At the PBE+D3(BJ) level, ZnCdGeSiO6 in R3 (remark: doubtful: it includes the strain energy of another functional's geometry) shows a formation energy from the elements of -1.8 eV per atom.
According to PET-OMat-S (machine-learned potential), HfZrC2 in Pmmn has a formation energy from the elements of -1.0 eV per atom.
At the r2SCAN+rVV10 level, SnHf2S6 in C2/m (remark: doubtful: it includes the strain energy of another functional's geometry) shows a formation energy from the elements of -1.4 eV per atom.
At the r²SCAN level, TiZr2HfN4 in P4/mmm shows a formation energy from the elements of -1.9 eV per atom.
According to PBEsol, MgZn4O5 in I-4 has a formation energy from the elements of -1.7 eV per atom.
According to PET-OMat-S (machine-learned potential), Ni2Pr2I in P63/mmc has a formation energy from the elements of -0.7 eV per atom.
At the r2SCAN+rVV10+SOC level, SnZrHfSe6 in P312 (remark: doubtful: it includes the strain energy of another functional's geometry) shows a formation energy from the elements of -1.1 eV per atom.
Experimentally, KO3Cl (P21/m) has a formation enthalpy of -93.5 kcal/mol (monoclinic, 298 K). At the r2SCAN+D3(BJ) level, monoclinic KO3Cl in P21/m (remark: doubtful: it includes the strain energy of another functional's geometry) shows a formation energy from the elements of -0.9 eV per atom.
At the rSCAN level, WHfO5 in Pm (remark: doubtful: it includes the strain energy of another functional's geometry) shows a formation energy from the elements of -2.8 eV per atom.
At the r²SCAN level, SnCs2GeBr6 in P4/mmm (remark: doubtful: it includes the strain energy of another functional's geometry) shows a formation energy from the elements of -1.4 eV per atom.
At the r²SCAN level, PbSrTl2I6 in C2/m shows a formation energy from the elements of -1.3 eV per atom.
According to BLYP, NbP in I41md (remark: doubtful: it includes the strain energy of another functional's geometry) has a formation energy from the elements of -0.9 eV per atom.
At the SevenNet-l3i5 (machine-learned potential) level, ordered Hf0.5Zr0.5O2 in Pmmn shows a formation energy from the elements of -3.4 eV per atom.
According to PBEsol, NiSi2P3 in Imm2 has a formation energy from the elements of -0.3 eV per atom.
According to PET-OMat-S (machine-learned potential), ordered In0.25Al0.75 in Pmmm (remark: doubtful: it relaxed to a cell whose proportions differ from the given one's by over 8%) has a formation energy from the elements of 0.1 eV per atom.
In the lab, TiNiO3 (R-3) shows a formation enthalpy of -287.35 kcal/mol (298 K). At the PBEsol level, ilmenite-type TiNiO3 (remark: doubtful: it includes the strain energy of another functional's geometry) shows a formation energy from the elements of -2.1 eV per atom.
When NbCl4 (C2/m) is measured, the formation enthalpy is -694.5 kJ/mol, or -1.44 eV/atom (298 K). At the LDA level, NbCl4 in C2/m (remark: doubtful: it includes the strain energy of another functional's geometry) shows a formation energy from the elements of -1.5 eV per atom.
According to LDA, Fe4Li4PAs3 in Amm2 (remark: doubtful: it includes the strain energy of another functional's geometry) has a formation energy from the elements of -0.6 eV per atom.
At the PBEsol level, Ru3CoSi8 in Pm-3m shows a formation energy from the elements of -0.4 eV per atom.
At the PBE+D3(BJ) level, Bi2MnTe4 in R-3m shows a formation energy from the elements of -0.2 eV per atom.
According to PBEsol, Zn3MgHg2Cd2Se8 in Cm (remark: doubtful: it includes the strain energy of another functional's geometry) has a formation energy from the elements of -0.6 eV per atom.
Experiment gives Na2Se (Fm-3m) a formation enthalpy of -343 kJ/mol (cubic, 298 K). According to PBEsol, antifluorite Na2Se (remark: doubtful: it includes the strain energy of another functional's geometry) has a formation energy from the elements of -1.0 eV per atom.
At the r²SCAN level, NbTiCN in R3m shows a formation energy from the elements of -1.3 eV per atom.
At the PBE level, BaGeO3 in P63/mmc (remark: doubtful: it includes the strain energy of another functional's geometry) shows a formation energy from the elements of -2.1 eV per atom.
At the PBE level, Au2AgRb3C6N6 in P-1 shows a formation energy from the elements of -0.1 eV per atom.
At the PET-OMAD-S (machine-learned potential) level, Al4CuRh in I422 shows a formation energy from the elements of -0.4 eV per atom.
At the r2SCAN+D4 level, CaH4CdO4 in P2/m (remark: doubtful: it includes the strain energy of another functional's geometry) shows a formation energy from the elements of -1.6 eV per atom.
According to PBE, PtFeSb in P-62m has a formation energy from the elements of 0.1 eV per atom.
According to PBE, SiGe in Cm has a formation energy from the elements of 0.0 eV per atom.
According to PBE+D3(BJ), a sheet of HfSnS2Se2 in P2/m (1 layer) has a formation energy from the elements of -0.8 eV per atom.
According to PET-MAD-S 1.6+D3(BJ) (machine-learned potential), a 2D sheet of Bi2TeSe2 in C2/m (thickness 1 layer) has a formation energy from the elements of -0.3 eV per atom.
According to MACE-MPA-0+D3(BJ) (machine-learned potential), ordered Mg0.4Zn0.6O in C2/m has a formation energy from the elements of -2.1 eV per atom.